crystal	symmetry	case	theory	remark	result
triclinic Al₄O₁₁Y₄	P1	Cu_Al defect	the study of a defect in DD-RSH-CAM (with r2SCAN's lattice and size correction)	-	DD-RSH-CAM acceptor transition level of the defect relative to the valence band maximum 0.24 eV; depth of the deepest CTL from the closest band edge (DD-RSH-CAM functional) 1.26 eV
orthorhombic SnO (tin monoxide)	Pmn2₁	Na_Sn defect	a hydrogen-like model (on r2SCAN+rVV10's band mass)	a hydrogen-like estimate	DD-RSH-CAM acceptor transition level of the defect relative to the valence band maximum 0.07 eV; depth of the deepest CTL from the closest band edge (DD-RSH-CAM functional) 0.07 eV
monoclinic Sn₃F₈ (tritin octafluoride)	P2₁/c	Feᵢ defect	the study of a defect in DD-RSH-CAM (in r2SCAN+rVV10's lattice)	-	DD-RSH-CAM acceptor transition level of the defect relative to the valence band maximum 3.76 eV
orthorhombic GeOSr₃	Pnma	v_Sr defect	a hydrogen-like model (on r2SCAN+rVV10's band mass)	a hydrogen-like estimate	DD-RSH-CAM acceptor transition level of the defect relative to the valence band maximum 0.00 eV; depth of the deepest CTL from the closest band edge (DD-RSH-CAM functional) 0.02 eV
rhombohedral As₄CdGa₄Se	R3m	v_As defect	the study of a defect in DD-RSH-CAM (with r2SCAN's lattice and size correction)	-	DD-RSH-CAM acceptor transition level of the defect relative to the valence band maximum 1.20 eV; depth of the deepest anion vacancy level from the nearest band edge (DD-RSH-CAM) 0.26 eV; EC − ED (DD-RSH-CAM) 0.26 eV
dimorphite (As4S3)	Pnma	interstitial H	the study of a defect in DD-RSH-CAM (with r2SCAN+rVV10's lattice and size correction)	-	DD-RSH-CAM acceptor transition level of the defect relative to the valence band maximum 1.93 eV; depth of the deepest CTL from the closest band edge (DD-RSH-CAM functional) 1.50 eV; interstitial H donor level below the CBM (DD-RSH-CAM) 1.50 eV; DD-RSH-CAM formation energy of H_i⁺ at the VBM referenced to H₂ gas -0.02 eV
cubic ordered Cd₀.₂₅Zn₀.₇₅Te	P4̄3m	Oᵢ defect	the study of a defect in DD-RSH-CAM (in r2SCAN+rVV10's lattice)	-	DD-RSH-CAM acceptor transition level of the defect relative to the valence band maximum 1.35 eV; depth of the deepest CTL from the closest band edge (DD-RSH-CAM functional) 1.14 eV
β-aluminum telluride	P2₁/c	v_Al defect	the study of a defect in DD-RSH-CAM (with r2SCAN+rVV10's lattice and size correction)	-	DD-RSH-CAM acceptor transition level of the defect relative to the valence band maximum 0.62 eV; depth of the deepest CTL from the closest band edge (DD-RSH-CAM functional) 1.38 eV
layered monoclinic germanium diselenide	-	Hᵢ defect	the study of a defect in DD-RSH-CAM (with r2SCAN+rVV10's lattice and size correction)	-	DD-RSH-CAM acceptor transition level of the defect relative to the valence band maximum 2.10 eV; depth of the deepest CTL from the closest band edge (DD-RSH-CAM functional) 1.15 eV; interstitial H donor level below the CBM (DD-RSH-CAM) 1.15 eV; DD-RSH-CAM formation energy of H_i⁺ at the VBM referenced to H₂ gas -0.19 eV
Ag2ZnSiTe4	I-4	interstitial S	the study of a defect in DD-RSH-CAM (with r2SCAN+rVV10's lattice and size correction)	-	DD-RSH-CAM acceptor transition level of the defect relative to the valence band maximum 1.82 eV; depth of the deepest CTL from the closest band edge (DD-RSH-CAM functional) 0.13 eV
monoclinic Ag₂In₂S₆Si	Cc	Hᵢ defect	the study of a defect in DD-RSH-CAM (with r2SCAN's lattice and size correction)	-	DD-RSH-CAM acceptor transition level of the defect relative to the valence band maximum 2.33 eV; depth of the deepest CTL from the closest band edge (DD-RSH-CAM functional) 0.45 eV; interstitial H donor level below the CBM (DD-RSH-CAM) 0.45 eV; DD-RSH-CAM formation energy of H_i⁺ at the VBM referenced to H₂ gas -0.35 eV
beta-gallium(II) sulfide	-	Hᵢ defect	the study of a defect in DD-RSH-CAM (with r2SCAN+rVV10's lattice and size correction)	-	DD-RSH-CAM acceptor transition level of the defect relative to the valence band maximum 1.38 eV; depth of the deepest CTL from the closest band edge (DD-RSH-CAM functional) 1.38 eV; interstitial H donor level below the CBM (DD-RSH-CAM) 1.39 eV; DD-RSH-CAM formation energy of H_i⁺ at the VBM referenced to H₂ gas 0.64 eV
tetragonal GeP₄SnZn₂	I4̄	v_P defect	the study of a defect in DD-RSH-CAM (with r2SCAN's lattice and size correction)	-	DD-RSH-CAM acceptor transition level of the defect relative to the valence band maximum 0.99 eV; depth of the deepest anion vacancy level from the nearest band edge (DD-RSH-CAM) 0.99 eV; EC − ED (DD-RSH-CAM) 1.45 eV
tetragonal AgAsGa₂Se₂	I4̄m2	v_Se defect	the study of a defect in DD-RSH-CAM (with r2SCAN+rVV10's lattice and size correction)	-	DD-RSH-CAM acceptor transition level of the defect relative to the valence band maximum 0.94 eV; depth of the deepest anion vacancy level from the nearest band edge (DD-RSH-CAM) 0.20 eV; EC − ED (DD-RSH-CAM) 1.09 eV
M'-yttrium tantalate	-	W_Ta defect	the study of a defect in DD-RSH-CAM (with r2SCAN's lattice and size correction)	-	DD-RSH-CAM acceptor transition level of the defect relative to the valence band maximum 5.19 eV
TeSO4	Cc	Bi on Te's site	the study of a defect in DD-RSH-CAM (with r2SCAN's lattice and size correction)	-	DD-RSH-CAM acceptor transition level of the defect relative to the valence band maximum 1.48 eV; depth of the deepest CTL from the closest band edge (DD-RSH-CAM functional) 1.48 eV